Within SCAN+rVV10, AlTa₂C MAX phase (+1.2% biaxial strain in the (10-10) plane) is found to have an average volume per atom of 14.2 A^3/atom.